{"compound": "AgCu2GaTe4", "space_group": "#121", "method": "MACE-MPA-0 (machine-learned potential)", "shear modulus (Hill average) [GPa]": 12.74, "Young's modulus (Hill average) [GPa]": 34.82, "elastic constant C11 [GPa]": 54.99, "elastic constant C12 [GPa]": 39.23, "elastic constant C13 [GPa]": 37.24, "elastic constant C33 [GPa]": 53.16}
{"compound": "HfZr2Ag", "space_group": "P4/mmm", "method": "PET-MAD-S 1.6 (machine-learned potential)", "shear modulus (Hill average) [GPa]": 34.57, "Young's modulus (Hill average) [GPa]": 91.79, "elastic constant C11 [GPa]": 124.4, "elastic constant C12 [GPa]": 60.44, "elastic constant C13 [GPa]": 77.43, "elastic constant C33 [GPa]": 119.4}
{"compound": "V4RhPt", "space_group": "#216", "method": "PET-OMat-S (machine-learned potential)", "shear modulus (Hill average) [GPa]": 93.11, "Young's modulus (Hill average) [GPa]": 240.1, "elastic constant C11 [GPa]": 284.0, "elastic constant C12 [GPa]": 143.3, "elastic constant C44 [GPa]": 112.3, "Poisson's ratio (Hill average)": 0.290}
{"compound": "SnGe5SeTe5", "space_group": "#6", "method": "PET-OMat-S (machine-learned potential)", "shear modulus (Hill average) [GPa]": 18.30, "Young's modulus (Hill average) [GPa]": 45.74, "Poisson's ratio (Hill average)": 0.250, "longitudinal speed of sound in a polycrystal [km/s]": 3.073, "transverse speed of sound in a polycrystal [km/s]": 1.774, "elastic Debye temperature [K]": 191.9}
{"compound": "Ga2AlAs2Bi", "space_group": "#156", "method": "PET-OMAD-S (machine-learned potential)", "shear modulus (Hill average) [GPa]": 25.96, "Young's modulus (Hill average) [GPa]": 67.03, "elastic constant C11 [GPa]": 86.29, "elastic constant C12 [GPa]": 38.53, "elastic constant C13 [GPa]": 30.61, "elastic constant C33 [GPa]": 110.2}
{"compound": "CdSc2SnO6", "space_group": "#146", "system": "on the lattice of MgSc2SnO6", "method": "SevenNet-l3i5 (machine-learned potential)", "shear modulus (Hill average) [GPa]": 61.28, "Young's modulus (Hill average) [GPa]": 167.6, "elastic constant C11 [GPa]": 320.2, "elastic constant C12 [GPa]": 203.2, "elastic constant C13 [GPa]": 158.9, "elastic constant C33 [GPa]": 246.3}
{"compound": "ordered Cd0.25Hg0.75S", "space_group": "#215", "method": "PBEsol", "shear modulus (Hill average) [GPa]": 16.05, "Young's modulus (Hill average) [GPa]": 44.23, "elastic constant C11 [GPa]": 71.98, "elastic constant C12 [GPa]": 54.83, "elastic constant C44 [GPa]": 24.38, "Poisson's ratio (Hill average)": 0.378}
{"compound": "columbite titanium(IV) oxide", "measured": "TiO2 (phase not stated): shear modulus 113 GPa (polycrystal, 298 K); TiO2 (rutile, P42/mnm): Poisson's ratio 0.27 (ceramic, fully dense), longitudinal speed of sound 9.21 km/s, transverse speed of sound 5400 m/s (average value), Debye temperature 778.1 K (298 K, from elastic constants, Hill average of single-crystal elastic constants, resonance); TiO2 (tetragonal): Young's modulus 283 GPa", "method": "Buckingham (force field)", "shear modulus (Hill average) [GPa]": 108.9, "Young's modulus (Hill average) [GPa]": 281.5, "Poisson's ratio (Hill average)": 0.293, "longitudinal speed of sound in a polycrystal [km/s]": 9.171, "transverse speed of sound in a polycrystal [km/s]": 4.964, "elastic Debye temperature [K]": 765.4}
{"compound": "Cu2HgSiS3Se", "space_group": "#8", "method": "r²SCAN", "shear modulus (Hill average) [GPa]": 28.91, "Young's modulus (Hill average) [GPa]": 76.93, "Poisson's ratio (Hill average)": 0.331, "longitudinal speed of sound in a polycrystal [km/s]": 4.555, "transverse speed of sound in a polycrystal [km/s]": 2.291}
{"compound": "NiCu6", "space_group": "C2/m", "method": "EAM (force field)", "shear modulus (Hill average) [GPa]": 54.78, "Young's modulus (Hill average) [GPa]": 144.8, "Poisson's ratio (Hill average)": 0.322, "longitudinal speed of sound in a polycrystal [km/s]": 4.832, "transverse speed of sound in a polycrystal [km/s]": 2.478, "elastic Debye temperature [K]": 364.0}
{"compound": "SnGe2", "space_group": "#20", "method": "SevenNet-0 (machine-learned potential)", "shear modulus (Hill average) [GPa]": 7.55, "Young's modulus (Hill average) [GPa]": 21.44, "Poisson's ratio (Hill average)": 0.420, "Vickers hardness (empirical estimate) [GPa]": 1.139, "longitudinal speed of sound in a polycrystal [km/s]": 3.010, "transverse speed of sound in a polycrystal [km/s]": 1.115}
{"compound": "Mo4Nb", "space_group": "#87", "method": "PET-OMat-S (machine-learned potential)", "shear modulus (Hill average) [GPa]": 96.39, "Young's modulus (Hill average) [GPa]": 254.2, "elastic constant C11 [GPa]": 373.9, "elastic constant C12 [GPa]": 179.8, "elastic constant C13 [GPa]": 146.4, "elastic constant C33 [GPa]": 410.2}